Q: What does PET-OMat-S (machine-learned potential) give for Ga5AlP4As2 in P3m1, trigonal (uniaxially strained by +2% along [11-20], zero transverse strain)?
A: The total energy per atom referenced to zero strain is 3.182 meV per atom and the uniaxial stress (tension positive) is 2.261 GPa.

Q: What does PBEsol give for Mg6TiO8 in Fm-3m, cubic (-1.5% [001] uniaxial strain)?
A: The total energy per atom referenced to zero strain is 1.645 meV per atom and the uniaxial stress (tension positive) is -3.358 GPa.

Q: What does PET-OMAD-S+D3(BJ) (machine-learned potential) give for TiPt2S3Se3 in Cm (-2.25% biaxial strain in the (001) plane)?
A: The total energy per atom referenced to zero strain is 9.043 meV per atom and the average in-plane normal stress (+ tensile, − compressive) is -3.576 GPa.

Q: What does WC give for zinc-blende ZnS in F-43m (+2% uniaxial strain along [110])?
A: The total energy per atom referenced to zero strain is 2.192 meV per atom and the uniaxial stress (tension positive) is 1.692 GPa.

Q: What does r2SCAN give for Sc3InN4 in I4/mmm, tetragonal (uniaxially strained by +2% along [001], zero transverse strain)?
A: The total energy per atom referenced to zero strain is 4.520 meV per atom and the uniaxial stress (tension positive) is 6.377 GPa.

Q: What does PBEsol give for TiSi4C5 in I-4, tetragonal ((001) plane strained biaxially by +2.4%)?
A: The total energy per atom referenced to zero strain is 11.83 meV per atom and the average in-plane normal stress (+ tensile, − compressive) is 7.099 GPa.

Task: estimate the r2SCAN+rVV10 result for tin monosulfide in Cmc21, orthorhombic ((001) plane strained biaxially by -1.5%).
Answer: total energy per atom referenced to zero strain 2.177 meV per atom and average in-plane normal stress (+ tensile, − compressive) -0.941 GPa

Task: estimate the PBEsol result for zinc-blende cadmium selenide in F-43m, cubic (-0.8% [111] uniaxial strain).
Answer: total energy per atom referenced to zero strain 0.403 meV per atom and uniaxial stress (tension positive) -0.465 GPa